Crystal  Symmetry  System  Theory  Remark  Result
Ni3Fe  P63/mmc  (0001) surface, 6.0 Å film  HSE06 hybrid DFT  doubtful: the run may have ended in a false, metastable or unconverged electronic or spin state  electronic density of states near the Fermi level (within about 0.2 eV) 0.155 states/eV per atom; spin polarisation of the electronic states near the Fermi level -5.69 %
trigonal Co₂AgAl  No. 156  (11-20) surface plane, 4.0 Å film  DFT (PBEsol)  -  electronic density of states near the Fermi level (within about 0.2 eV) 0.969 states/eV per atom; spin polarisation of the electronic states near the Fermi level -40.29 %; largest atomic spin magnetic moment 1.893 Bohr magnetons
monoclinic Y₅HfP₆  No. 12  (010) surface plane, 5.9 Å film  r2SCAN+SOC  -  electronic density of states near the Fermi level (within about 0.2 eV) 0.339 states/eV per atom
Nb3WMo2  -  (001) film, about 14 Å thick ({110} on the underlying cubic axes), with Ta for the outermost Mo  HSE06 hybrid DFT  -  electronic density of states near the Fermi level (within about 0.2 eV) 0.633 states/eV per atom
tetragonal Ba₂La₄Sb₃O₂  No. 139  (101) surface plane, 9.7 Å film  WC  -  electronic density of states near the Fermi level (within about 0.2 eV) 0.549 states/eV per atom
InSn₂  -  (001) film, about 7 Å thick, with Pb for the outermost Sn  PBEsol+SOC  doubtful  electronic density of states near the Fermi level (within about 0.2 eV) 0.559 states/eV per atom
orthorhombic Ca₂PtP  No. 38  -  DFT (PBEsol)  -  electronic density of states near the Fermi level (within about 0.2 eV) 0.587 states/eV per atom; mean Fermi velocity ⟨vF⟩ 2.955 10⁵ m/s; polycrystalline shear modulus in the Voigt-Reuss-Hill approximation 29.54 GPa; isotropic Young's modulus in the Voigt–Reuss–Hill (VRH) scheme 76.60 GPa; Poisson's ratio (Hill) 0.296; longitudinal sound velocity vl (polycrystalline) 4.240 km s⁻¹
cubic AgS₂  No. 205  (001) surface plane, 6.1 Å film  r2SCAN meta-GGA  -  electronic density of states near the Fermi level (within about 0.2 eV) 0.775 states/eV per atom